DFT results

Within HSE06 + SOC, Ge/Zn0.375Cd0.625S on GaAs(110) is found to have a valence band lineup (Ge measured from Zn₀.₃₇₅Cd₀.₆₂₅S) of 2.009 eV, a theoretical energy gap of Ge of 0.711 eV and a theoretical energy gap of Zn₀.₃₇₅Cd₀.₆₂₅S of 2.442 eV.
the NaNbO₃–KTaO₃ heterointerface (substrate: SrTiO₃(001)) was studied in a dielectric-dependent hybrid + SOC, where its valence band lineup (NaNbO₃ measured from KTaO₃) equals 0.098 eV, its theoretical energy gap of NaNbO₃ equals 3.481 eV and its theoretical energy gap of KTaO₃ equals 3.854 eV.